First-principles data

According to r2SCAN+D3(BJ), Zr<sub>2</sub>SnSe<sub>5</sub>Te [Cm, No. 8] has a cell volume per atom of 27 Å³/atom.